Simulation summary

Compound & Space group & Case & Functional & Result \\
\hline
monoclinic Hg3ZrSe2Br6 & P21/c & (0 0 1) slab, 20.3 Å thin film & r2SCAN meta-GGA & computed Eg^dir 1.653 eV \\
tetragonal Nb2Al & I4/mcm & neutral vacant Al site (Va_Al), simulation box of 24 atoms & MS-B86bl & mean density of states in a window of roughly ±0.4 eV centred on EF 0.814 states/eV per atom \\